Calculated properties

α-As2Te3 [C2/m], Sn on Te's site, on the 4i site with 3 As neighbours at a mean 2.80 Å | r2SCAN+rVV10 | minimum Sn–As interatomic distance in charge state 0 2.71 Å | Sn off-site displacement, q = 0 0.13 Å | minimum Sn–As interatomic distance in charge state -1 2.77 Å | Sn off-site displacement, q = -1 0.27 Å | minimum Sn–As interatomic distance in charge state -2 2.77 Å | Sn off-site displacement, q = -2 0.35 Å